- aqueous cleavage of the B-O bond of B(OH)2-OPO(OH)2 (a cluster model of borophosphosilicate glass) by acid hydrolysis with H3O⁺, associative pathway, 3 additional explicit waters, etchant concentration 1 mol/L: PBE0-D3(BJ)/SMD//B3LYP-D4 (remark: this method missed its lab check; probably too high, as the hydronium must stay beside the bond) Gibbs energy barrier at 25 °C (largest rise from the reactants or any minimum reached first) 39.7 kJ/mol, log10 of the Eyring rate per bond in s⁻¹ (25 °C, 1 mol/L of etchant) 5.8
- Ga-O bond breaking by HCl(aq) in Ga₂O₃ modeled as a GaF₂(H₂O)-OGa(OH)₂(H₂O) cluster, via initial addition of the incoming ligand to the metal, 1 M etchant as a preformed complex, 3 added explicit waters: LC-ωPBE-D3(BJ)/SMD//B3LYP-D4 (remark: this method missed its lab check; the metal has fewer neighbors than in many solids, so may react far more easily than its film; the metal may hold too few waters; ωB97M-V's barriers on metals are below measured ones; forms with a further bridge, which can be much lower, were left out) Gibbs energy barrier at 25 °C (largest rise from the reactants or any minimum reached first) 40.4 kJ/mol, log10 of the Eyring rate per bond in s⁻¹ (25 °C, 1 mol/L of preassociated etchant) 5.7
- Si-O bond breaking by H₃PO₄(aq) in SiO₂ modeled as a SiF₃-OSiH₃ cluster, 3 added explicit waters, c(etchant) = 1 mol/L, associative path instead of the lowest path located: DLPNO-CCSD(T)/CBS//B3LYP-D4 plus ωB97M-V/SMD solvation (remark: this method missed its lab check; rough, as a constrained structure stands in for a saddle) Gibbs energy barrier at 25 °C (largest rise from the reactants or any minimum reached first) 58.6 kJ/mol
- hydrolysis of the Si-Si bond in SiH(SiH₃)(OH)-SiH₃ (a cluster model of silicon) in aqueous solution, 3 additional explicit water molecules, pure water, associative mechanism: ωB97M-V/SMD//B3LYP-D4 (remark: this method missed its lab check) Gibbs energy barrier at 25 °C (largest rise from the reactants or any minimum reached first) 100.0 kJ/mol, log10 of the Eyring rate per bond in s⁻¹ (25 °C, in pure water) -4.7
- Si-O bond breaking by NH₃(aq) in SiO₂ modeled as a Si(OH)F₂-OSiH₃ cluster, associative pathway, 3 additional explicit waters, etchant concentration 1 mol/L: DLPNO-CCSD(T)/CBS//B3LYP-D4 plus ωB97M-V/SMD solvation (remark: this method missed its lab check) Gibbs energy barrier at 25 °C (largest rise from the reactants or any minimum reached first, even off the path) 87.3 kJ/mol, log10 of the Eyring rate per bond in s⁻¹ (25 °C, 1 mol/L of etchant) -2.5
- the aqueous cleavage of the Si-O bond of Si(OH)3-OSi(OH)3 (a cluster model of SiO2) by HF with HCl, 3 further explicit waters, etchant at 1 mol/L, its parts already together, associative path: r2SCAN-D4/SMD//B3LYP-D4 (remark: this method missed its lab check) Gibbs energy barrier at 25 °C (largest rise from the reactants or any minimum reached first) 42.8 kJ/mol, log10 of the Eyring rate per bond in s⁻¹ (25 °C, 1 mol/L of preassociated etchant) 5.3
- Si-Ge bond breaking by HF(aq) in SiGe modeled as a SiH₃-GeH₃ cluster, 3 added explicit waters, c(etchant) = 1 mol/L, associative path instead of the lowest path located: ωB97M-V/C-PCM//B3LYP-D4 (remark: this method missed its lab check; rough, as a constrained structure stands in for a saddle; ωB97M-V's barriers for Ge and SiGe are far above those from measured etch rates) Gibbs energy barrier at 25 °C (largest rise from the reactants or any minimum reached first) 99.8 kJ/mol
- hydrolytic cleavage of the Si-C bond in aqueous Si(OSiH₃)₂(OH)-CH₃ (a cluster representing a low-k OSG dielectric), 3 additional explicit water molecules, pure water, associative mechanism: PBE0-D3(BJ)/SMD//B3LYP-D4 (remark: this method missed its lab check) Gibbs energy barrier at 25 °C (largest rise from the reactants or any minimum reached first) 199.6 kJ/mol, log10 of the Eyring rate per bond in s⁻¹ (25 °C, in pure water) -22.2
- aqueous cleavage of the Si-B bond of Si(OH)3-BH3⁻ (a cluster model of boron-doped silicon) by water, pure water, 3 explicit water molecules added, direct adduct-free alternative to the lowest pathway identified: r2SCAN-D4/SMD//B3LYP-D4 (remark: this method missed its lab check) Gibbs energy barrier at 25 °C (largest rise from the reactants or any minimum reached first) 115.9 kJ/mol
- the aqueous cleavage of the Si-H bond of Si(NH2)3-H (a cluster model of hydrogen-rich nitride or polysilazane) by water, 3 further explicit waters, in pure water, an alternative to the lowest path found, associative path: LC-ωPBE-D3(BJ)/SMD//B3LYP-D4 (remark: this method missed its lab check) Gibbs energy barrier at 25 °C (largest rise from the reactants or any minimum reached first) 101.0 kJ/mol
- the aqueous cleavage of the Si-N bond of Si(NH2)3-NH2 (a cluster model of silicon nitride) by HCl, 3 further explicit waters, etchant at 1 mol/L, its parts already together, direct path with no adduct: PBE0-D3(BJ)/SMD//B3LYP-D4 (remark: this method missed its lab check; a lower path may exist; ωB97M-V's Si-N barriers are far below those from measured etch rates) Gibbs energy barrier at 25 °C (largest rise from the reactants or any minimum reached first) 56.4 kJ/mol, log10 of the Eyring rate per bond in s⁻¹ (25 °C, 1 mol/L of preassociated etchant) 2.9
- Ga-P bond breaking by HF(aq) in GaP modeled as a Ga(OH)₂(H₂O)-PH₂ cluster, explicit solvation by 3 further H2O, 1 mol dm⁻³ etchant, mechanism in which the metal first coordinates the new ligand: ωB97M-V/C-PCM//B3LYP-D4 (remark: this method missed its lab check; the metal has fewer neighbors than in many solids, so may react far more easily than its film; the metal may hold too few waters; ωB97M-V's barriers on metals are below measured ones) Gibbs energy barrier at 25 °C (largest rise from the reactants or any minimum reached first) 76.4 kJ/mol, log10 of the Eyring rate per bond in s⁻¹ (25 °C, 1 mol/L of etchant) -0.6
- splitting of the Si–N linkage of Si(OSiH₃)₃-NHSiH₃ (a molecular model of silicon oxynitride) by a molecule of HF in aqueous media, 3 added explicit waters, c(etchant) = 1 mol/L, associative path instead of the lowest path located: ωB97M-V/SMD//B3LYP-D4 (remark: this method missed its lab check; ωB97M-V's Si-N barriers are far below those from measured etch rates) Gibbs energy barrier at 25 °C (largest rise from the reactants or any minimum reached first) 60.5 kJ/mol
- aqueous cleavage of the Si-C bond of Si(OH)3-CH2OH (a cluster model of a low-k film, as made or after a plasma) by acid hydrolysis with H3O⁺, extra explicit H2O: 3, etchant: 1 mol/L, mechanism: dissociative: DLPNO-CCSD(T)/CBS//B3LYP-D4 plus ωB97M-V/SMD solvation (remark: this method missed its lab check; probably too high, as the hydronium must stay beside the bond) Gibbs energy barrier at 25 °C (largest rise from the reactants or any minimum reached first) 196.3 kJ/mol, log10 of the Eyring rate per bond in s⁻¹ (25 °C, 1 mol/L of etchant) -21.6
- Si-N bond breaking in silicon nitride (modeled by the cluster SiF₃-NHSiH₃) by an aqueous F⁻/NH₄⁺ etchant, reactants plus 3 explicit H2O, preformed etchant complex conc. 1 M, associative mechanism: ωB97M-V/SMD//B3LYP-D4 (remark: this method missed its lab check; ωB97M-V's Si-N barriers are far below those from measured etch rates) Gibbs energy barrier at 25 °C (largest rise from the reactants or any minimum reached first) 37.3 kJ/mol, log10 of the Eyring rate per bond in s⁻¹ (25 °C, 1 mol/L of preassociated etchant) 6.3
- H₃O⁺-mediated hydrolytic rupture of the Ge–N bond of the oxidized germanium nitride surface model Ge(OH)₃-NH₂ in aqueous acid, associative pathway, 3 additional explicit waters, etchant concentration 1 mol/L: ωB97M-V/SMD//B3LYP-D4 (remark: this method missed its lab check) Gibbs energy barrier at 25 °C (largest rise from the reactants or any minimum reached first) 48.2 kJ/mol, log10 of the Eyring rate per bond in s⁻¹ (25 °C, 1 mol/L of etchant) 4.4, log10 of the second-order Eyring rate constant per bond in L mol⁻¹ s⁻¹ (25 °C, dilute limit) 8.9
- hydrolytic cleavage of the Ge-Ge bond of Ge(GeH₃)F₂-GeH₃ in liquid water (cluster model for Ge), pure water, 3 explicit water molecules added, associative alternative to the lowest pathway identified: ωB97M-V/C-PCM//B3LYP-D4 (remark: this method missed its lab check; ωB97M-V's barriers for Ge and SiGe are far above those from measured etch rates) Gibbs energy barrier at 25 °C (largest rise from the reactants or any minimum reached first) 162.0 kJ/mol
- reaction of PO(OH)₂-OSi(OH)₃ (phosphosilicate glass model cluster) with OH⁻ in water to break the P–O bond, 3 further explicit waters, etchant at 1 mol/L, an alternative to the lowest path found, dissociative path: ωB97M-V/SMD//B3LYP-D4 (remark: this method missed its lab check; rough, as a constrained structure stands in for a saddle) Gibbs energy barrier at 25 °C (largest rise from the reactants or any minimum reached first) 137.9 kJ/mol
- aqueous SiH₃-Cl + HF₂⁻ reaction (Si-Cl bond broken), associative pathway, 3 additional explicit waters, etchant concentration 1 mol/L: ωB97M-V/C-PCM//B3LYP-D4 (remark: this method missed its lab check; rough, as its top isn't a saddle) Gibbs energy barrier at 25 °C (largest rise from the reactants or any minimum reached first) 28.4 kJ/mol, log10 of the Eyring rate per bond in s⁻¹ (25 °C, 1 mol/L of etchant) 7.8
- Ge-Si bond breaking by OH⁻(aq) in SiGe modeled as a Ge(GeH₃)₂(OH)-SiH₃ cluster, associative pathway, 3 additional explicit waters, etchant concentration 1 mol/L: r2SCAN-D4/SMD//B3LYP-D4 (remark: this method missed its lab check; ωB97M-V's barriers for Ge and SiGe are far above those from measured etch rates) Gibbs energy barrier at 25 °C (largest rise from the reactants or any minimum reached first) 85.7 kJ/mol, log10 of the Eyring rate per bond in s⁻¹ (25 °C, 1 mol/L of etchant) -2.2
- the aqueous cleavage of the Si-C bond of SiF3-CH3 (a cluster model of a low-k organosilicate) by F⁻, 1 further explicit water, etchant at 1 mol/L, associative path: r2SCAN-D4/SMD//B3LYP-D4 (remark: this method missed its lab check; with so few waters the separated reactants lie too high, so the etchant seems too reactive) Gibbs energy barrier at 25 °C (largest rise from the reactants or any minimum reached first) 115.3 kJ/mol, log10 of the Eyring rate per bond in s⁻¹ (25 °C, 1 mol/L of etchant) -7.4
- aqueous cleavage of the Si-N bond of SiF2-NH in the ring SiF2NH(SiH2NH)2 (a cluster model of silicon nitride) by water, pure water, 3 explicit water molecules added, associative alternative to the lowest pathway identified: r2SCAN-D4/SMD//B3LYP-D4 (remark: this method missed its lab check; ωB97M-V's Si-N barriers are far below those from measured etch rates) Gibbs energy barrier at 25 °C (largest rise from the reactants or any minimum reached first) 52.5 kJ/mol
- aqueous cleavage of the B-O bond of B(OH)2-OSi(OH)3 (a cluster model of borosilicate glass) by water (helped by acetic acid), 3 added explicit waters, c(etchant) = 1 mol/L, associative path instead of the lowest path located: PBE0-D3(BJ)/SMD//B3LYP-D4 (remark: this method missed its lab check) Gibbs energy barrier at 25 °C (largest rise from the reactants or any minimum reached first) 45.5 kJ/mol
- Si-O bond-breaking step in wet etching of Hf silicate by aqueous HF (cluster model Si(OH)₃-OHf(OH)₃), associative pathway, 3 additional explicit waters, etchant concentration 1 mol/L: ωB97M-V/SMD//B3LYP-D4 (remark: this method missed its lab check; the metal has fewer neighbors than in many solids, so may react far more easily than its film; the metal may hold too few waters; forms with a further bridge, which can be much lower, were left out) Gibbs energy barrier at 25 °C (largest rise from the reactants or any minimum reached first) 63.5 kJ/mol, log10 of the Eyring rate per bond in s⁻¹ (25 °C, 1 mol/L of etchant) 1.7
- Si–N scission of a water-solvated silicon nitride cluster (SiF₃-N(SiH₃)₂) by H₃PO₄ in combination with the H₃O⁺ cation, reactants plus 3 explicit H2O, preformed etchant complex conc. 1 M, associative mechanism: r2SCAN-D4/SMD//B3LYP-D4 (remark: this method missed its lab check; ωB97M-V's Si-N barriers are far below those from measured etch rates) Gibbs energy barrier at 25 °C (largest rise from the reactants or any minimum reached first) 33.1 kJ/mol, log10 of the Eyring rate per bond in s⁻¹ (25 °C, 1 mol/L of preassociated etchant) 7.0
- Ge(SiH₃)(OH)₂–SiH₃ + H2O (aqueous Ge–Si cleavage, SiGe cluster model), pure water, 3 explicit water molecules added, direct adduct-free alternative to the lowest pathway identified: DLPNO-CCSD(T)/CBS//B3LYP-D4 plus ωB97M-V/SMD solvation (remark: this method missed its lab check; ωB97M-V's barriers for Ge and SiGe are far above those from measured etch rates) Gibbs energy barrier at 25 °C (largest rise from the reactants or any minimum reached first) 176.0 kJ/mol
- Ge–H bond-breaking reaction of Ge(OH)₃-H with water in the aqueous phase, pure water, 3 explicit water molecules added, direct adduct-free alternative to the lowest pathway identified: PBE0-D3(BJ)/SMD//B3LYP-D4 (remark: this method missed its lab check; ωB97M-V's barriers for Ge and SiGe are far above those from measured etch rates) Gibbs energy barrier at 25 °C (largest rise from the reactants or any minimum reached first) 136.1 kJ/mol
- the aqueous cleavage of the Si-Si bond of SiH2-Si on an edge of a ten-atom cage cut from silicon and capped with H, as on a (100) face (a cluster model of silicon) by water, 3 further explicit waters, in pure water, direct path with no adduct: LC-ωPBE-D3(BJ)/SMD//B3LYP-D4 (remark: this method missed its lab check; rough, as its top isn't a saddle) Gibbs energy barrier at 25 °C (largest rise from the reactants or any minimum reached first) 144.1 kJ/mol, log10 of the Eyring rate per bond in s⁻¹ (25 °C, in pure water) -12.5
- the aqueous oxidation of the Ge-Si bond of GeH-Si at a corner of a ten-atom cage cut from silicon and capped with H, as on a (111) face, with Si elsewhere (a cluster model of SiGe) by peracetic acid, 3 further explicit waters, etchant at 1 mol/L, an alternative to the lowest path found, one-step oxidation: LC-ωPBE-D3(BJ)/SMD//B3LYP-D4 (remark: this method missed its lab check; ωB97M-V's barriers for Ge and SiGe are far above those from measured etch rates) Gibbs energy barrier at 25 °C (largest rise from the reactants or any minimum reached first) 137.2 kJ/mol
- the aqueous cleavage of the Si-O bond of SiF3-OSi(OH)3 (a cluster model of SiO2) by HF, 3 further explicit waters, etchant at 1 mol/L, associative path: r2SCAN-D4/SMD//B3LYP-D4 (remark: this method missed its lab check) Gibbs energy barrier at 25 °C (largest rise from the reactants or any minimum reached first) 28.3 kJ/mol, log10 of the Eyring rate per bond in s⁻¹ (25 °C, 1 mol/L of etchant) 7.8
- Si-O bond breaking by acid hydrolysis (H₃O⁺, aqueous) in the Si(OSiH₃)₂(OCH₃)-OSiH₃ cluster model of SiO₂, associative pathway, 3 additional explicit waters, etchant concentration 1 mol/L: ωB97M-V/C-PCM//B3LYP-D4 (remark: this method missed its lab check; probably too high, as the hydronium must stay beside the bond) Gibbs energy barrier at 25 °C (largest rise from the reactants or any minimum reached first) 92.1 kJ/mol, log10 of the Eyring rate per bond in s⁻¹ (25 °C, 1 mol/L of etchant) -3.3
- aqueous cleavage of the Si-N bond of SiCl(OH)2-NHSiH3 (a cluster model of nitride with leftover Cl) by F⁻, associative pathway, 3 additional explicit waters, etchant concentration 1 mol/L: ωB97M-V/SMD//B3LYP-D4 (remark: this method missed its lab check; a lower path may exist; ωB97M-V's Si-N barriers are far below those from measured etch rates) Gibbs energy barrier at 25 °C (largest rise from the reactants or any minimum reached first) 88.1 kJ/mol, log10 of the Eyring rate per bond in s⁻¹ (25 °C, 1 mol/L of etchant) -2.6, log10 of the second-order Eyring rate constant per bond in L mol⁻¹ s⁻¹ (25 °C, dilute limit) -0.1